CuSiSb2 (space group P4/mmm, No. 123), 4 GPa; AM05; theoretical band-gap energy 0.00 eV
ZrTaTi2Si4 (space group Pmmm); DFT-PBEsol; E_f -0.51 eV per atom
AuGaPAs (space group Pmm2); DFT-r2SCAN; near-Fermi-level density of states (DOS, window half-width ≈ 0.2 eV) 0.327 states/eV per atom; avg. Fermi velocity vF 7.317 10⁵ m/s
Au2InSnSb2 (space group R3m, No. 160), ε_[0001] = +1.5%, uniaxial; PET-OMAD-S (machine-learned potential); ΔE vs. the undeformed cell 0.417 meV per atom; uniaxial normal stress (compression negative) -0.051 GPa